Computed values

compound	symmetry	functional	result
Nd2HfS5	Pnma	r2SCAN	mean Nd Bader volume 18.2 Å^3; mean Hf Bader volume 12.3 Å^3; mean S Bader volume 24.6 Å^3
AgBi6O4(PO4)4	P-1	r²SCAN shifted to the HSE06 gap	computed absorption onset relative to the band gap 0.13 eV; direct optical absorption onset E_onset at 10 μm⁻¹ 5.37 eV; absorption coefficient at 589 nm from direct transitions 5.1 per μm; η_max of an ideal 0.5 μm thick solar cell (direct transitions only) 21.5 %
tetragonal yttrium oxide fluoride	P4/nmm	r2SCAN	first-neighbor distance r(Y–F) 2.21 Å; first-neighbor distance r(Y–O) 2.22 Å
α-gallium trifluoride	-	r2SCAN	average electron effective mass 0.51 m₀
Ni12SnB5	Immm	r2SCAN	B 2p orbital occupancy per atom 2.7; DOS-weighted average of E − E_F over occupied B 2p states -5.33 eV
Fr2Se2	Immm	r²SCAN+rVV10	E_form -1.06 eV per atom
SnAl3Pt4La2	P-4m2	r2SCAN	mean La Bader volume 21.3 Å^3; mean Pt Bader volume 29.4 Å^3; mean Al Bader volume 7.6 Å^3; mean Sn Bader volume 19.5 Å^3
Co3Ta2P	P6_3/mmc	r2SCAN	E_form -0.41 eV per atom
FeMg14CuO16	P4/mmm	r²SCAN+U	cell volume per atom 9.4 A^3/atom
Pr4C2Cl5	Immm	r2SCAN	modulus of rigidity 22.9 GPa; Young's modulus E 57.6 GPa; Poisson's ratio 0.26; ρ_calc 4.74 g cm⁻³; B 39.4 GPa; elastic anisotropy (universal index) 1.4
Ba3Rh2Zn4	C2/m	r2SCAN	interband contribution to ε_2 at 3 eV 8.1; interband contribution to ε_2 at 5 eV 2.3
Na2PtCl2F4	C2/m	r2SCAN	V_zz(Na) 0.57 ×10²¹ V/m²; Na quadrupolar asymmetry parameter η_Q 0.35; size of the Na NMR quadrupolar coupling C_Q 1.44 MHz; position of the highest-frequency peak in the sodium NQR spectrum 0.737 MHz; V_zz(Cl) 26.1 ×10²¹ V/m²; Cl quadrupolar asymmetry parameter η_Q 0.07
TaIn2BiO8	Cmmm	r2SCAN	first-neighbor distance r(Ta–O) 1.96 Å; first-neighbor distance r(Bi–O) 2.04 Å; first-neighbor distance r(In–O) 2.13 Å
SrScB12	P4/mmm	r2SCAN	Sc 3d orbital occupancy per atom 1.5; DOS-weighted average of E − E_F over occupied Sc 3d states -2.77 eV; B 2p orbital occupancy per atom 2.5; DOS-weighted average of E − E_F over occupied B 2p states -5.40 eV
AgSmS2	P4_32_12	r²SCAN shifted to the HSE06 gap	refractive index at 589 nm (E ⊥ c) 2.68; n (E ∥ c, λ = 589 nm) 2.64
Cs2AmAs2O8	I4_1/amd	r²SCAN shifted to the HSE06 gap	computed absorption onset relative to the band gap 0.02 eV; direct optical absorption onset E_onset at 10 μm⁻¹ 2.07 eV; absorption coefficient at 589 nm from direct transitions 15 per μm; η_max of an ideal 0.5 μm thick solar cell (direct transitions only) 22.1 %